{"compound": "SiHOCH(CH3)2(ads) → CH3CH(CH3)O(ads) + SiH(ads) on C54-phase TiSi2(111) with Si termination", "method": "RPBE//rev-vdW-DF2", "energy barrier for the surface reaction from the adsorbed initial state [eV]": 0.98}
{"compound": "conversion of the ring species cyclo[C(CHCH)CHCHCHCH]* to cyclo[C(CHC)CHCHCHCH]* with release of H* onto Co(0001)", "method": "RPBE//rev-vdW-DF2", "energy barrier for the surface reaction from the adsorbed initial state [eV]": 0.56}
{"compound": "the reaction SiCl3OCH3* → CH3O* + SiCl3* on Si-terminated NbSi2(10-12)", "method": "rev-vdW-DF2", "remark": "this method missed its lab check; DFT didn't follow the whole path", "energy barrier for the surface reaction from the adsorbed initial state [eV]": 0.43, "transition-state energy referenced to the vapour-phase reactant [eV]": -0.08}
{"compound": "dissociation of adsorbed MoOCl2 into adsorbed MoCl2 and O on Mo(321)", "method": "rev-vdW-DF2", "remark": "this method missed its lab check", "energy barrier for the surface reaction from the adsorbed initial state [eV]": 0.38}
{"compound": "SiF3N(CH3)2* dissociation into N(CH3)2* and SiF3* on the Ni/Si-terminated NiSi(111) surface", "method": "r²SCAN+rVV10//rev-vdW-DF2", "remark": "the same calculation in rev-vdW-DF2 missed its lab check", "energy barrier for the surface reaction from the adsorbed initial state [eV]": 0.22, "transition-state energy referenced to the vapour-phase reactant [eV]": -0.66}
{"compound": "the reaction CHOH* → COH* + H* on Ru(0001)", "method": "optB88-vdW//rev-vdW-DF2", "remark": "the same calculation in rev-vdW-DF2 missed its lab check; the saddle is mainly another motion than the bond's breaking", "energy barrier for the surface reaction from the adsorbed initial state [eV]": 0.22}
{"compound": "bond-breaking step that turns adsorbed CHNH2 into adsorbed CHNH plus hydrogen adatom on Co/Si-terminated CoSi2(110)", "method": "optB88-vdW//rev-vdW-DF2", "remark": "the same calculation in rev-vdW-DF2 missed its lab check", "energy barrier for the surface reaction from the adsorbed initial state [eV]": 0.98}
{"compound": "the reaction Ti(HBr)(NH)Br* → Ti(NH)Br* + HBr* on N/Ti-terminated TiN(100)", "method": "r²SCAN+rVV10//rev-vdW-DF2", "remark": "the same calculation in rev-vdW-DF2 missed its lab check; freeing the products takes more than this barrier; a reactant or product has no intact minimum", "energy barrier for the surface reaction from the adsorbed initial state [eV]": 0.04}
{"compound": "the reaction CNC(CH2)NC* → CNCNC* + CH2* on Ni(111)", "method": "r²SCAN+rVV10//rev-vdW-DF2", "remark": "the same calculation in rev-vdW-DF2 missed its lab check", "energy barrier for the surface reaction from the adsorbed initial state [eV]": 1.80}
{"compound": "conversion of the SiIOC(CH3)(CHC(CH3)(O)) adsorbate to acetylacetonate and SiI adspecies at the Si-terminated (011) surface of the MnP-type phase of RhSi (unit cell with b < a < c)", "system": "acac: acetylacetonate", "method": "rev-vdW-DF2", "remark": "this method missed its lab check", "energy barrier for the surface reaction from the adsorbed initial state [eV]": 1.41}
{"compound": "reaction Al(hfac)Cl* → Al(hfac)* + Cl* on Al-terminated θ-CuAl2(001)", "system": "hfac: hexafluoroacetylacetonate", "method": "r²SCAN+rVV10//rev-vdW-DF2", "remark": "the same calculation in rev-vdW-DF2 missed its lab check", "energy barrier for the surface reaction from the adsorbed initial state [eV]": 1.09}
{"compound": "SiHCl* dissociation to SiH* + Cl* over the Ru/Si-terminated CsCl-type RuSi(110) slab", "method": "rev-vdW-DF2", "remark": "this method missed its lab check; the saddle has no imaginary mode on a rigid slab", "energy barrier for the surface reaction from the adsorbed initial state [eV]": 0.55}
{"compound": "CHCHCHCH* → CHCHCCH* + H* on the Si-terminated (10-11) surface of hexagonal MoSi2", "method": "r²SCAN+rVV10//rev-vdW-DF2", "remark": "the same calculation in rev-vdW-DF2 missed its lab check", "energy barrier for the surface reaction from the adsorbed initial state [eV]": 0.81}
{"compound": "bond-breaking step that turns adsorbed AlHI into adsorbed AlH plus iodine adatom on Al/Rh-terminated RhAl(110)", "method": "RPBE//rev-vdW-DF2", "remark": "a bond is so stretched that an adsorbate may be little more than its pieces", "energy barrier for the surface reaction from the adsorbed initial state [eV]": 0.79}
{"compound": "SiF2CH3(ads) → SiFCH3(ads) + F(ads) on Si-terminated IrSi(011) (axes b < a < c)", "method": "r²SCAN+rVV10//rev-vdW-DF2", "remark": "the same calculation in rev-vdW-DF2 missed its lab check", "energy barrier for the surface reaction from the adsorbed initial state [eV]": 0.09}
{"compound": "the reaction AlClI* → AlI* + Cl* on Al-terminated γ-TiAl(110)", "method": "optB88-vdW//rev-vdW-DF2", "remark": "the same calculation in rev-vdW-DF2 missed its lab check", "energy barrier for the surface reaction from the adsorbed initial state [eV]": 0.32}